At the RPA level, Heusler Ni2ZrAl (structure from r2SCAN relaxation) shows an atomization energy per atom of 5.00 eV atom⁻¹.

In experiments on Be2C (Fm-3m), the cohesive energy is 5.12 eV per atom (cubic, atomization energy from thermochemical data at 298 K). At the RPA level, Be2C (Fm-3m) (on the r2SCAN structure) shows an atomization energy per atom of 4.86 eV atom⁻¹.

At the AFQMC level, C2 Ca1 (I4/mmm) (structure from r2SCAN relaxation) shows an atomization energy per atom of 5.80 eV atom⁻¹.

According to r2SCAN+rVV10, Pb3 Sc5 (P63/mcm) has an atomization energy per atom of 4.41 eV atom⁻¹.

According to r2SCAN meta-GGA, skutterudite LaOs4Sb12 has an atomization energy per atom of 4.17 eV atom⁻¹.

At the r2SCAN+rVV10 level, YCo3B2 (P6/mmm) shows an atomization energy per atom of 5.74 eV atom⁻¹.

According to r2SCAN meta-GGA, Au1 Cd1 Cs1 S2 (Cmme) has an atomization energy per atom of 3.09 eV atom⁻¹.

At the r2SCAN meta-GGA level, ScAlO3 perovskite shows an atomization energy per atom of 6.80 eV atom⁻¹.